Calculated properties

AcGaGe in P6/mmm, (20-23) surface by r2SCAN => E$_{surf}$ 0.88 J/m²